compound	symmetry	system	functional	remark	surface energy γ [J m-2]	observed
Ca$_3$Cu$_4$ (021) surface	Cmcm	-	r²SCAN	-	0.70	-
Hf$_2$Al (332) surface	I4/mcm	-	PBEsol	perhaps lowered by a distortion	2.00	-
body-centered cubic V (100) surface	-	-	r²SCAN	-	2.60	V (bcc, Im-3m): mean surface energy = 2.5 J/m²
K$_2$Na$_2$NbW$_3$O$_{12}$ (010) surface	Pmm2	-	r²SCAN	-	1.00	-
Fe$_3$Rh$_4$Si (100) surface	I4/mmm	-	r²SCAN	-	2.14	-
Sc$_5$CN$_4$ (310) surface	I4/m	-	r²SCAN	-	1.34	-
Rb$_3$Nb(O$_2$)$_4$ (100) surface	I$\bar{4}$2m	-	r²SCAN	may be polar	0.51	-
La$_2$Mn$_3$ZnGe$_4$ (103) surface	P$\bar{4}$m2	-	r²SCAN	-	0.95	-
ZrTa$_2$C$_2$ (01$\bar{1}$5) surface	R$\bar{3}$m	-	r²SCAN+rVV10	-	2.53	-
LaAu$_4$Zn$_6$ (20$\bar{2}$1) surface	P$\bar{6}$m2	-	r²SCAN	-	0.97	-
Zr2PtAl3	R-3m	(01-12) surface	r²SCAN	-	2.02	-
Nb$_5$Ru (100) surface	Cmmm	-	r²SCAN	-	2.41	-
HfNi$_4$Pd (311) surface	F$\bar{4}$3m	spin-unpolarized	PBEsol	-	2.56	-
AsS$_2$ (001) surface	C2/m	-	r²SCAN+rVV10	-	0.19	-
Tb$_2$Zn$_2$Ga$_3$ (010) surface	Cmcm	-	r²SCAN	-	1.42	-
Hg8Cd7PdO16	C2/m	(20-1) surface	PBEsol	-	0.33	-
GaAlAsP	R3m	(10-11) surface	r²SCAN	may be polar	1.10	-
Ac$_3$AlS$_6$ (131) surface	Cmc2$_1$	-	r²SCAN+rVV10	-	0.75	-
Zr$_5$Bi (21$\bar{3}$0) surface	P$\bar{6}$2m	-	r²SCAN	-	1.35	-
Ti3NbAl2C2	P3m1	(10-11) surface	PBEsol	-	2.45	-
K$_2$CuP (110) surface	Cmcm	-	r²SCAN+rVV10	-	0.50	-
Pb$_2$WO$_5$ (11$\bar{1}$) surface	C2/m	-	r²SCAN+rVV10	-	0.43	-
Ag$_2$HgSiSe$_4$ (230) surface	Pc	-	r²SCAN+rVV10	-	0.36	-
Zr$_5$CdBi$_3$ (10$\bar{1}$0) surface	P6$_3$/mcm	-	r²SCAN	-	1.02	-
W$_4$B$_3$ (112) surface	C2/m	-	r²SCAN	-	2.82	-
ordered Mg$_{0.8}$Cd$_{0.2}$Te (01$\bar{1}$1) surface	P3m1	-	r²SCAN	perhaps lowered by a distortion	0.40	-
Sc$_4$CoGe$_8$ (013) surface	Pmm2	spin-unpolarized	PBEsol	-	1.21	-
Ta$_2$WRe (211) surface	Fm$\bar{3}$m	-	r²SCAN	-	3.60	-
Ca$_2$AgZn$_3$ (20$\bar{1}$) surface	Cm	-	r²SCAN+rVV10	-	0.83	-
ziesite (Cu$_2$V$_2$O$_7$)	-	(011) surface	r²SCAN+U+rVV10	-	0.68	-
RuRh$_2$ (102) surface	I4/mmm	-	r²SCAN	-	2.64	-
Ti4C3N	R-3m	(01-18) surface	r²SCAN	-	1.65	-